Calculated properties

Q: What does HSE06-D3(BJ)//r2SCAN+rVV10 give for the reaction O-H* + InCl3 → O-InCl2* + HCl (first ligand exchange) on α-cristobalite SiO2(101) with 4.9 single silanols per nm² (1.63 nm² cell)?
A: The theoretical pre-reaction bandgap of the thin slab with surface states included is 7.75 eV, the E_HOMO − E_vac of the slab before the reaction step is -9.19 eV, the lowest unoccupied eigenvalue of the slab prior to the step (E_vac = 0) is -1.44 eV, the theoretical electronic gap of the thin slab model with its surface states in the TS structure is 5.99 eV, the theoretical post-reaction bandgap of the thin slab with surface states included and any volatile product desorbed is 6.09 eV and the vacuum-aligned highest occupied eigenvalue of the slab in the final state without any gas-phase product is -8.80 eV.

Q: What does HSE06-D3(BJ)//r2SCAN+rVV10 give for the reaction GeH3C4H9(g) → GeH2C4H9* + H* (dissociative adsorption) at the two atoms of one dimer (bare Si and bare Si) on Si(001) 2x1 (rest of the surface covered with H) (in-plane supercell area of 2.36 nm²) (remark: its k-points omit Γ, so the gap may be too wide)?
A: The theoretical pre-reaction bandgap of the thin slab with surface states included is 1.56 eV, the E_HOMO − E_vac of the slab before the reaction step is -5.34 eV, the lowest unoccupied eigenvalue of the slab prior to the step (E_vac = 0) is -3.78 eV, the theoretical electronic gap of the thin slab model with its surface states in the TS structure is 1.94 eV and the theoretical gap between the highest occupied and lowest unoccupied levels of the thin slab bearing the adsorbed products (surface states included) is 2.41 eV.